sodium cuprate(III) [C2/m], gap: HSE06, wavelength: 290, period: 80, width: 24, height: 119
functional: r2SCAN+U with the gap of HSE06, with independent particles
film refractive index at 290 nm: 2.97
thin-film extinction coefficient (k) at λ = 290 nm: 1.42